Computed values

AlCrF₆ [#225] / r²SCAN+U / electron band mass: 2.50 m_0